Computed values

vdW-DF-cx run on trigonal Cr-Fe-Ir compound CrFe2Ir9 in P-3m1 (remark: doubtful: it includes the strain energy of another functional's geometry) finished: energy relative to the composition-weighted average of FeIr3 and CrIr3 in their Pm-3m forms = -6.255 meV per atom